hexagonal Ni1 Te1 (P6_3/mmc) (on the lattice of CrTe) was studied in PW91, where its magnetic moment per atom equals 0.00 μB/atom.